crystal & system & theory & remark & result \\
\hline
α-quartz SiO2(10-10) with 7.6 vicinal silanols per nm², after adsorbing 1.5 HCl per nm² & reaction HCl(g) → HCl(surface, split or whole), 1.31 nm² cell & HSE06//r²SCAN+rVV10 & not checked against measurements & mean differential reaction energy over the range from zero to this coverage -0.20 eV; average reaction energy from 0.8 per nm² to this coverage -0.18 eV \\
initially bare InP(110), after adsorbing 5.4 Br per nm² & reaction HBr(g) → Br(surface) + 1/2 H2(g), 1.47 nm² cell & rev-vdW-DF2//r²SCAN+rVV10 & r2SCAN+rVV10 missed its lab check on metals; a rebuilt layer, which a real surface needn't reach & mean differential reaction energy over the range from zero to this coverage -1.14 eV \\
clean ZrN(100) surface after uptake of 14.3 Br atoms/nm² & reaction Br(g) → Br(surface), 0.84 nm² cell & r²SCAN+rVV10 & not checked against measurements; a rebuilt layer, which a real surface needn't reach; its electronic state is in doubt & mean differential reaction energy over the range from zero to this coverage -3.20 eV \\
hydroxylated h-La$_{2}$O$_{3}$(0001) (rearranged, surface OH) after OH → Br substitution at 5.0 nm⁻² & reaction OH(surface) + HBr(g) → Br(surface) + H2O(g), 1.20 nm² cell & rev-vdW-DF2//r²SCAN+rVV10 & not checked against measurements; a rebuilt layer, which a real surface needn't reach & mean differential reaction energy over the range from zero to this coverage -0.92 eV; average reaction energy from 2.5 per nm² to this coverage -0.63 eV \\
clean Nb(110) surface after uptake of 4.3 F atoms/nm² & reaction HF(g) → F(surface) + 1/2 H2(g), 0.92 nm² cell & r²SCAN+rVV10 & this method missed its lab check & mean differential reaction energy over the range from zero to this coverage -2.33 eV \\
AlN(0001) slab with F at three per four uppermost Al atoms, after 3.0 N per nm² were each swapped for 3 F & reaction N(surface) + 3/2 F2(g) → 3 F(surface) + 1/2 N2(g), 1.00 nm² cell & HSE06//r²SCAN+rVV10 & not checked against measurements; a rebuilt layer, which a real surface needn't reach; the polar slab has an unscreened field & mean differential reaction energy over the range from zero to this coverage -11.77 eV \\
initially bare Ir(111), after adsorbing 11.8 O per nm² & reaction H2O(g) → O(surface) + H2(g), 0.76 nm² cell & rev-vdW-DF2//r²SCAN+rVV10 & r2SCAN+rVV10 missed its lab check; a rebuilt layer, which a real surface needn't reach & mean differential reaction energy over the range from zero to this coverage 0.99 eV \\
F-covered Si(111) at 19.5 F atoms/nm², starting from the clean (2×2) reconstruction with adatoms and rest atoms & reaction HF(g) → F(surface) + 1/2 H2(g), 1.53 nm² cell & rev-vdW-DF2//r²SCAN+rVV10 & r2SCAN+rVV10 missed its lab check on metals; a rebuilt layer, which a real surface needn't reach & mean differential reaction energy over the range from zero to this coverage -1.45 eV \\
cubic TaN(100) + 7.8 O/nm² (adsorbed on the bare surface) & reaction O(g) → O(surface), 0.77 nm² cell & RPBE//r²SCAN+rVV10 & not checked against measurements; a rebuilt layer, which a real surface needn't reach; r2SCAN+rVV10's magnetism here may be an artefact; the starting surface has a lower form & mean differential reaction energy over the range from zero to this coverage -6.76 eV \\
surface obtained by adsorbing 15.1 HCl per nm² on bare a-HfO$_{2}$ & reaction HCl(g) → HCl(surface, split or whole), 1.20 nm² cell & RPBE//r²SCAN+rVV10 & not checked against measurements; a rebuilt layer, which a real surface needn't reach; one patch of a glass that a learned potential made & average reaction energy from 10.0 per nm² to this coverage -0.22 eV \\
initially bare 4H-SiC(11-20), after adsorbing 14.9 HCl per nm² & reaction HCl(g) → HCl(surface, split or whole), 1.07 nm² cell & HSE06//r²SCAN+rVV10 & r2SCAN+rVV10 missed its lab check on metals; a rebuilt layer, which a real surface needn't reach & mean differential reaction energy over the range from zero to this coverage -1.76 eV; average reaction energy from 11.2 per nm² to this coverage -0.28 eV \\
clean Ru(10$\bar{1}$0) surface after uptake of 1.1 F atoms/nm² & reaction 1/2 F2(g) → F(surface), 0.92 nm² cell & r²SCAN+rVV10 & this method missed its lab check; r2SCAN+rVV10's magnetism here may be an artefact & mean differential reaction energy over the range from zero to this coverage -3.56 eV \\